First-principles data

At the r2SCAN+U level, monoclinic V5CuO12 (C2/m) shows a magnetic moment of 0.2 Bohr magnetons per atom.
According to r2SCAN+U, CrVO4-type VPO4 (Cmcm) has a magnetic moment of 0.0 Bohr magnetons per atom.